Simulation summary

compound & space group & system & observed & functional & remark & result \\
\hline
SrInBF6 & P1 & sheet, 1 layer & - & rVV10 & doubtful & ionization potential 7.29 eV \\
VMoFe2 & P4/mmm & (110) surface, 5.8 Å film & - & SCAN+rVV10 & doubtful & work function 4.63 eV \\
MgAu2Al & I4/mmm & - & - & DFT (LDA) & - & density of states within about 0.4 eV of the Fermi level 0.273 states/eV per atom \\
tetragonal V-Ru-Co compound V$_{4}$Ru$_{3}$Co(110) slab & P4/mmm, No. 123 & 8.4 Å thick film & - & DFT-r2SCAN & doubtful & surface energy 2.62 J/m² \\
Nb4W2SiGe3 & Amm2 & - & - & DFT-r2SCAN & - & transverse speed of sound in a polycrystal 3.307 km/s; elastic Debye temperature 435.5 K \\
InSn3Bi & P21/m & - & - & PBEsol+D3(BJ) & doubtful: it includes the strain energy of another functional's geometry & formation energy -0.05 eV per atom \\
orthorhombic scandium zirconium oxide Sc$_{2}$ZrO & Cmmm, No. 65 & - & - & DFT-PBEsol & - & bulk modulus 102 GPa \\
β-cobalt aluminide & - & Al-site Hg (Hg$_{\mathrm{Al}}$), 1-in-16 replacement & - & mBEEF & - & density of states within about 0.4 eV of the Fermi level 0.398 states/eV per atom \\
alpha-cristobalite germanium dioxide(101) slab & P4$_{1}$2$_{1}$2, No. 92 & 4.1 Å thick film & - & DFT (LDA) & - & electron affinity 4.69 eV \\
orthorhombic Ba$_{4}$SeTe$_{3}$ & Pmmm, No. 47 & Te-site Sb (Sb$_{\mathrm{Te}}$) (site 2 of 2), 1-in-12 replacement & - & r²SCANh & - & calculated widest gap near the Fermi level 1.078 eV; net spin moment of the cell 1 μB; largest spin moment on one atom 0.589 μB \\
rhombohedral rubidium tungsten bromide RbWBr$_{6}$ & R$\bar{3}$m, No. 166 & - & - & BEEF-vdW & - & volume 36.7 Å³ per atom \\
tetragonal Ca$_{2}$K$_{2}$PAs & P4mm, No. 99 & As-site Ge (Ge$_{\mathrm{As}}$), 1-in-4 replacement & - & WC & - & net spin moment of the cell 1 μB; largest spin moment on one atom 0.570 μB \\
monoclinic RuTl$_{2}$Cl$_{2}$Br$_{4}$(110) slab & C2/m, No. 12 & 11.3 Å thick film & - & HISS & - & electron affinity 5.32 eV \\
tetragonal GaInCu$_{2}$Pd$_{2}$Hf$_{2}$ & P$\bar{4}$m2, No. 115 & neutral vacant Hf site (Va$_{\mathrm{Hf}}$) (14-fold site), simulation box of 32 atoms & - & DFT-HSE06 & - & density of states within about 0.4 eV of the Fermi level 0.310 states/eV per atom \\
orthorhombic H$_{4}$Hg$_{2}$N$_{2}$BrCl & Pmm2, No. 25 & - & - & HSE06+D3 & - & volume 15.9 Å³ per atom \\
monoclinic lead cadmium tin sulfide Pb$_{6}$CdSnS$_{8}$ & P2/m, No. 10 & neutral native Sn interstitial (Sn$_{\mathrm{i}}$), 32-atom host supercell, chemical potentials taken from the elemental phases & - & LAK & doubtful: it includes the strain energy of another functional's geometry & formation energy 4.17 eV \\
tetragonal AuGeP$_{2}$(110) slab & I$\bar{4}$2d, No. 122 & 5.9 Å thick film & - & DFT-HSE06 & - & work function 5.17 eV \\
orthorhombic GaSF & Pnnm, No. 58 & two-dimensional (2D) nanosheet, 1-layer slab & - & DFT-r2SCAN & - & hole mass (harmonic mean over directions) 0.582 m_e \\
baddeleyite-type titanium dioxide & P2$_{1}$/c, No. 14 & - & TiO2 (phase not stated): formation enthalpy = -944.7 kJ/mol (298 K) & MACE-MPA-0 (machine-learned potential) & - & formation energy -3.13 eV per atom \\
tetragonal Mn-Co-Al compound MnCo$_{2}$Al$_{3}$(110) slab & P4/mmm, No. 123 & 6.0 Å thick film & - & DFT-r2SCAN & - & density of states within about 0.2 eV of the Fermi level 0.511 states/eV per atom; spin polarisation near the Fermi level -27.72 %; largest spin moment on one atom 3.807 μB \\
monoclinic GdScO$_{3}$ (gadolinium scandate) & P2$_{1}$/m, No. 11 & (010) surface plane, 7.7 Å thick film & - & DFT-HSE06 & - & largest spin moment on one atom 6.920 μB \\
orthorhombic magnesium vanadium oxide MgVO$_{3}$ & Cmcm, No. 63 & Mg-site Sb (Sb$_{\mathrm{Mg}}$), 1-in-6 replacement & - & DFT-HSE06 & - & calculated widest gap near the Fermi level 2.788 eV; calculated gap between filled and empty levels 2.788 eV; net spin moment of the cell 7 μB; largest spin moment on one atom 1.553 μB \\
hexagonal Zr-Pt-Al compound ZrPt$_{3}$Al$_{2}$ & P6$_{3}$/mmc, No. 194 & - & - & DFT-HSE06 & - & density of states within about 0.4 eV of the Fermi level 0.313 states/eV per atom \\
tetragonal Co-Pt-Ni compound Co$_{4}$PtNi$_{4}$ & I4/mmm, No. 139 & neutral vacant Ni site (Va$_{\mathrm{Ni}}$), simulation box of 27 atoms & - & DFT-r2SCAN & - & mean outward shift of the defect site's first shell of neighbours -0.010 Å; largest shift of a host atom 0.065 Å \\